Simulation summary

MoCl* dissociation to Mo* and Cl* on Mo(110) at a preadsorbed I coverage of 6.2 nm⁻², surface cell area 1.12 nm²
functional: rev-vdW-DF2
remark: this method puts whole depositions too far uphill
reaction energy (each species adsorbed separately): -0.27 eV

bare Ru(0001), reaction HfCp(NMe2)3 → Hf(C5H5)(NMe2)2* + NMe2* (HfCp(NMe2)3 = (cyclopentadienyl)tris(dimethylamido)hafnium), 1.01 nm² cell
functional: optB88-vdW//r²SCAN+rVV10
remark: not checked against measurements
reaction energy (from the separated reactants to the adsorbed products): -2.05 eV

methylated amorphous SiO2 (a model of SiOCH), with 2.8 Si-CH3 and 1.4 OH per nm², reaction C-H* + RuO4 → C-(RuO4·H)* at a full inhibitor layer of (dimethylamino)trimethylsilane (bound by SiMe3(NMe2) + H* → SiC3H9* + C2H7N; 0.7 per nm²), 1.45 nm² cell
functional: ωB97M-V//r²SCAN+rVV10
remark: not checked against measurements; one patch of a glass that a learned potential made; the slab may have a lower form
reaction energy (from the separated reactants to the adsorbed products): -2.13 eV

dissociation of adsorbed CHOH into adsorbed CH and OH on the Si-terminated (112) surface of tetragonal MoSi2
functional: r²SCAN+rVV10//rev-vdW-DF2
remark: not checked against measurements; the surface itself rearranges
reaction energy (each species adsorbed separately): -2.07 eV

clean (110) surface of tungsten, reaction Hhfac → C5HF6O2* + H* (by C-H scission; Hhfac = hexafluoroacetylacetone (enol)), 1.13 nm² supercell
functional: r²SCAN+rVV10
remark: not checked against measurements
reaction energy (from the separated reactants to the adsorbed products): -4.18 eV

bond scission of adsorbed NH2N that gives NH2* and N* on iridium (211)
functional: optB88-vdW//rev-vdW-DF2
remark: not checked against measurements
reaction energy (each species adsorbed separately): -1.58 eV

NH3(a) → NH2(a) + H(a) on the Rh(111) surface with a preadsorbed chlorine density of 7.0 atoms/nm², surface cell area 1.01 nm²
functional: r²SCAN+rVV10//rev-vdW-DF2
remark: not checked against measurements; the slab's lower magnetic state isn't used
reaction energy (each species adsorbed separately): 0.99 eV

(CH3)2NNH2(a) → N(CH3)2(a) + NH2(a) on the copper (111) surface
functional: r²SCAN+rVV10//rev-vdW-DF2
remark: not checked against measurements
reaction energy (each species adsorbed separately): -0.72 eV